Simulation summary

Crystal & Space group & Theory & Remark & Result \\
\hline
C12H12Cu2N2O10 & P-1 & HSE06 hybrid DFT & - & calculated electronic band gap 2.54 eV \\
Mn3Pt4Al intermetallic & I4/mmm, No. 139 & r2SCAN meta-GGA & - & logarithmic volume derivative of the magnetic moment 0.40; inverse volume compressibility 184 GPa \\
AgGaP2O7 & P21/c & r2SCAN meta-GGA & - & hole mass 18° off the ab-plane normal 9.6 m₀; effective mass of holes in the b direction 19 m₀ \\
Y3Rh8Sn intermetallic & R3m, No. 160 & r2SCAN meta-GGA & - & width of the photon-energy range with hyperbolic dispersion 0.00 eV; mean ε2 over 800–2500 nm (interband only, no Drude term) 60 \\
SrMg4Au5 intermetallic & P4/mmm, No. 123 & r2SCAN meta-GGA & - & interband contribution to ε_2 at 0.5 eV 50; interband contribution to ε_2 at 0.75 eV 40; interband contribution to ε_2 at 1 eV 39; interband contribution to ε_2 at 1.25 eV 34; interband contribution to ε_2 at 1.5 eV 19; interband contribution to ε_2 at 2 eV 18 \\
YMgCo2Ge2 (yttrium magnesium cobalt germanide) & P-3m1, No. 164 & r2SCAN meta-GGA & metallic, and in good metals electrons carry most of the heat & B/G ratio 1.58; longitudinal wave velocity 5.46 km s⁻¹; shear wave velocity 3.20 km s⁻¹; mean sound speed 3.55 km s⁻¹; Θ_D 417 K; minimum lattice contribution to the thermal conductivity 1.0 W m⁻¹ K⁻¹ \\
CuCoCr4S8 (copper cobalt chromium sulfide) & F-43m, No. 216 & r2SCAN meta-GGA & - & compression modulus 93 GPa \\
C11H14ClN3O2S & P-1, No. 2 & r2SCAN+rVV10 & - & nearest-neighbour bond length d(H–O) 0.97 Å; nearest-neighbour bond length d(H–N) 1.02 Å; nearest-neighbour bond length d(C–H) 1.08 Å; nearest-neighbour bond length d(C–O) 1.24 Å; nearest-neighbour bond length d(C–N) 1.31 Å; nearest-neighbour C–C distance 1.39 Å \\
GdCrB4 (gadolinium chromium boride) & Pbam, No. 55 & r2SCAN meta-GGA & - & logarithmic volume derivative of the magnetic moment 0.51; inverse volume compressibility 197 GPa \\
EuMn(CO3)2 & R-3, No. 148 & r2SCAN+U & - & electron density-of-states effective mass 1.5 m₀; effective density of states for electrons at T = 300 K 4.4e+19 cm^-3; separation between the lowest conduction band and the next one of the same spin 0.12 eV; ΔE from CBM to opposite-spin CBM 0.03 eV; energy separation to the next valence band of the same spin 0.00 eV \\
HfCuAgZn & F-43m & r2SCAN meta-GGA & - & free-carrier plasma frequency 4.89 eV; root-mean-square Fermi velocity 6.61 ×10⁵ m/s; resistivity–mean free path product (ρλ) 14.0 ×10⁻¹⁶ Ω m² \\
MnRh2Pt3 intermetallic & C2/c, No. 15 & r2SCAN meta-GGA & - & nearest-neighbour bond length d(Mn–Pt) 2.70 Å; nearest-neighbour Pt–Pt distance 2.70 Å; nearest-neighbour bond length d(Rh–Pt) 2.71 Å \\
MgNi4P2 & P42/mnm & r2SCAN meta-GGA & - & formation energy per atom -0.57 eV per atom \\
LaGaSnGe (lanthanum gallium tin germanide) & Pmmm, No. 47 & r2SCAN meta-GGA & - & C44 44.2 GPa; C55 42.5 GPa; C66 43.3 GPa \\
RbBe2InF8 (rubidium beryllium indium fluoride) & C2/m, No. 12 & r2SCAN meta-GGA & - & Rb-site V_zz -3.92 ×10²¹ V/m²; Rb quadrupolar asymmetry parameter η_Q 0.32; size of the Rb NMR quadrupolar coupling C_Q 12.6 MHz; frequency of the uppermost Rb NQR line 6.43 MHz; Be-site V_zz -0.44 ×10²¹ V/m²; Be quadrupolar asymmetry parameter η_Q 0.12 \\
Zr7As4 (zirconium arsenide) & C2/m, No. 12 & r2SCAN meta-GGA & - & nearest-neighbour bond length d(Zr–As) 2.67 Å \\
TmCoSn intermetallic & Pnma, No. 62 & r2SCAN meta-GGA & - & Co-site V_zz 4.12 ×10²¹ V/m²; Co quadrupolar asymmetry parameter η_Q 0.48; size of the Co NMR quadrupolar coupling C_Q 41.8 MHz; frequency of the uppermost Co NQR line 8.75 MHz; Sn-site V_zz 6.09 ×10²¹ V/m²; Sn quadrupolar asymmetry parameter η_Q 0.46 \\
TbYV2O8 (terbium yttrium vanadium oxide) & I-4m2, No. 119 & r2SCAN meta-GGA & - & mean atoms-in-molecules (AIM) charge on Tb 2.28 e; mean atoms-in-molecules (AIM) charge on Y 2.32 e; mean atoms-in-molecules (AIM) charge on V 2.27 e; mean atoms-in-molecules (AIM) charge on O -1.14 e \\
AgInHfS3 (silver indium hafnium sulfide) & Cmcm, No. 63 & r2SCAN with spin–orbit coupling & - & VB spin splitting 0.00 meV; valence-band spin-splitting constant 0.00 eV Å; CB spin splitting 0.00 meV; spin-splitting parameter α of the conduction band 0.00 eV Å \\
MnCoSi (manganese cobalt silicide) & P-62m, No. 189 & r2SCAN meta-GGA & - & Mn 3d partial density of states at the Fermi level per eV per Mn atom 0.36; Co 3d partial density of states at the Fermi level per eV per Co atom 0.94; Si 3p partial density of states at the Fermi level per eV per Si atom 0.14 \\
LaSe2F & C2/m, No. 12 & r2SCAN meta-GGA & - & average volume per atom 22.9 Å^3/atom \\
HfAg5 intermetallic & C2/m, No. 12 & r2SCAN meta-GGA & - & wavelength of the dip in reflectivity 490 nm; dip reflectance 43 % \\
LiVP2Se6 & C2, No. 5 & r2SCAN+rVV10 & - & μ_0M_s 0.10 T \\
V4SiSb2 & I4/mcm & r2SCAN meta-GGA & - & magnetic moment per atom 0.00 μ_B/atom \\